DFT results

When Rh2Si in No. 62 (Co2Si-type structure, axes b < a < c, in shear on (010) along [001], other stresses relaxed) is calculated with r²SCAN, the separation of the neighboring rhodium atoms pulled apart most when sheared to 14% strain is 3.072 Å, the separation of the neighboring rhodium atoms pulled apart most when sheared to 17.5% strain is 3.171 Å, the separation of the neighboring rhodium atoms pulled apart most when sheared to 21% strain is 3.280 Å, the separation of the neighboring rhodium atoms pulled apart most when sheared to 24.5% strain is 3.380 Å, the separation of the neighboring rhodium atoms pulled apart most when sheared to 28% strain is 3.472 Å and the separation of the neighboring rhodium atoms pulled apart most when sheared to 31.5% strain is 3.544 Å.

When Rh in Fm-3m (in tension along [221], other stresses relaxed) is calculated with r²SCAN (remark: past the first instability in r2SCAN), the d(Rh–Rh) (most elongated Rh–Rh bond, tensile strain ε = 8.8%) is 2.922 Å, the d(Rh–Rh) (most elongated Rh–Rh bond, tensile strain ε = 10%) is 2.962 Å, the d(Rh–Rh) (most elongated Rh–Rh bond, tensile strain ε = 11.2%) is 3.005 Å and the d(Rh–Rh) (most elongated Rh–Rh bond, tensile strain ε = 12.5%) is 3.051 Å.